Simulation summary

Crystal; Space group; System; Functional; Remark; Surface energy σ [J m⁻²]
InGaPAs; Pm; (010)-oriented surface, 14.2 Å thin film; PET-OMat-S (machine-learned potential); -; 0.52
RuCuAl4; P4/mmm; (101)-oriented surface, 6.7 Å thin film; SevenNet-0 (machine-learned potential); -; 1.07
HfNiGeSi; P21/m; (010)-oriented surface, 3.7 Å thin film; PBEsol; -; 1.77
sodium yttrium fluoride; R-3m; (11-20)-oriented surface, 7.9 Å thin film; rev-vdW-DF2; doubtful: it includes the strain energy of another functional's geometry; 0.58
MoNiSi; F-43m; (110) surface, 7.9 Å film; SevenNet-l3i5 (machine-learned potential); -; 2.01
corundum-type In2O3; R-3c; (10-11) surface, 9.2 Å film; PBEsol; doubtful: it includes the strain energy of another functional's geometry; 1.53
gallium(II) selenide; P63/mmc; (10-10)-oriented surface, 13.3 Å thin film; r2SCAN; doubtful: it includes the strain energy of another functional's geometry; 0.40
FeCo4; I4/mmm; (110)-oriented surface, 6.9 Å thin film; MACE-MPA-0 (machine-learned potential); -; 2.41
rock-salt AgCl; Fm-3m; (001) surface, 10.9 Å film; SevenNet-l3i5 (machine-learned potential); -; 0.11
CdHgBeTe3; P3m1; (11-20)-oriented surface, 6.7 Å thin film; SevenNet-l3i5+D3(BJ) (machine-learned potential); -; 0.29
InGaAl2O6; P-3m1; (10-10)-oriented surface, 11.0 Å thin film; PBEsol; -; 1.16
rock salt tin(II) selenide; -; (110)-oriented surface, 12.6 Å thin film; SevenNet-l3i5 (machine-learned potential); -; 0.19